rev-vdW-DF2 predicts that TaPtSe4 (space group P2/m) (on the lattice of TaPtS4) has a D(E) averaged from about 0.2 eV below to about 0.2 eV above EF of 0.616 states/eV per atom.
DFT (PBEsol) gives LiAlPtSn (space group F-43m) a D(E) averaged from about 0.2 eV below to about 0.2 eV above EF of 0.240 states/eV per atom, a mean magnitude of the group velocity on the Fermi surface of 7.158 10⁵ m/s, a Hill shear modulus of 21.82 GPa, a Young's modulus E in the Hill approximation of 61.33 GPa, a second-order elastic constant C11 of 124.0 GPa and a second-order elastic constant C12 of 100.4 GPa.
r2SCAN meta-GGA predicts that Mn2GaSi (space group Pmn21) (no spin) has a D(E) averaged from about 0.2 eV below to about 0.2 eV above EF of 1.364 states/eV per atom.
DFT (PBE) predicts that tetragonal HfVO₄ (space group P4/mmm) (at 12 GPa) has a D(E) averaged from about 0.2 eV below to about 0.2 eV above EF of 0.291 states/eV per atom, an electron spin polarization in an energy window around EF of 100 % and a highest spin magnetic moment among all atomic sites of 0.991 Bohr magnetons.
DFT-LDA predicts that cubic GaBi (space group F4̄3m) (constrained to the GaSb lattice) (remark: doubtful) has a D(E) averaged from about 0.2 eV below to about 0.2 eV above EF of 0.076 states/eV per atom.
Measurements on PtFe (CuAuI type, P4/mmm) find an ordered moment of 2.8 μB (for Fe, 300 K, atomically ordered). RPBE+SOC predicts that cubic PtFe (space group Pm3̄m) (remark: not the ground state) has a D(E) averaged from about 0.2 eV below to about 0.2 eV above EF of 1.327 states/eV per atom, a mean magnitude of the group velocity on the Fermi surface of 2.523 10⁵ m/s and a highest spin magnetic moment among all atomic sites of 3.033 Bohr magnetons.
DFT-LDA gives CdSnSbBi (space group Pmm2) (-2% biaxial strain in the (100) plane) a D(E) averaged from about 0.2 eV below to about 0.2 eV above EF of 0.463 states/eV per atom and a mean magnitude of the group velocity on the Fermi surface of 6.922 10⁵ m/s.
DFT (PBE) gives rock-salt YAs a D(E) averaged from about 0.2 eV below to about 0.2 eV above EF of 0.111 states/eV per atom, a Hill shear modulus of 51.25 GPa, a Young's modulus E in the Hill approximation of 125.8 GPa, a second-order elastic constant C11 of 180.4 GPa, a second-order elastic constant C12 of 24.95 GPa and a second-order elastic constant C44 of 38.56 GPa.
rev-vdW-DF2 predicts that Si3C2Sn (space group P3m1) (at 8 GPa) (remark: doubtful: the k-mesh, or the interpolation on it, may be too coarse) has a D(E) averaged from about 0.2 eV below to about 0.2 eV above EF of 0.285 states/eV per atom.
SCAN predicts that Ca2TiVO6 (space group P4/mmm) has a D(E) averaged from about 0.2 eV below to about 0.2 eV above EF of 0.178 states/eV per atom, an electron spin polarization in an energy window around EF of 98.59 % and a highest spin magnetic moment among all atomic sites of 0.952 Bohr magnetons.
GFN1-xTB (tight binding) gives hexagonal TiSSe (space group P6̄m2) (remark: doubtful: it relaxed to a cell whose proportions differ from the given one's by over 8%) a D(E) averaged from about 0.2 eV below to about 0.2 eV above EF of 0.587 states/eV per atom.
revTPSS predicts that rhombohedral PtCu₆ (space group R3̄m) (at 10 GPa) has a D(E) averaged from about 0.2 eV below to about 0.2 eV above EF of 0.316 states/eV per atom.